First-principles data

r2SCAN meta-GGA predicts that Cr(Mo) in V2WMoTe8 (space group P3m1) (substitution level 1/4) (remark: doubtful) has a calculated E_LUMO − E_HOMO of 0.051 eV.